DFT results

Sb-doped 2H-MoSe₂ (P63/mmc) with 1% of Se sites substituted (3.2×10²⁰ cm⁻³) (neutral dopants periodically arranged in the layered bulk, cell fixed to the undoped r2SCAN+rVV10 one, spin-orbit interaction omitted) was studied in LAK on r²SCAN+rVV10 geometries (remark: not checked against measurements), where its conduction valley energy at k = K + 0.25(H − K) relative to the CBM in the undoped host equals 0.172 eV, its change on doping in the energy of the conduction valley at 0.25 of the way from K to H relative to the band edge equals 0.009 eV, its depth of the K valence valley below the VBM, undoped host equals 0.315 eV and its change on doping in the depth of the valence valley at K below the valence band edge equals -0.061 eV.
Within r²SCAN on r²SCAN+rVV10 geometries, 2H-WS2 (P63/mmc) with C on 2.08% of the S sites (7.7×10²⁰ cm⁻³) (bulk layered crystal, periodic array of neutral dopants, at the undoped r2SCAN+rVV10 lattice, no spin-orbit coupling) (remark: not checked against measurements) is found to have a conduction valley energy at k = K + 0.25(H − K) relative to the CBM in the undoped host of 0.169 eV and a change on doping in the energy of the conduction valley at 0.25 of the way from K to H relative to the band edge of -0.088 eV.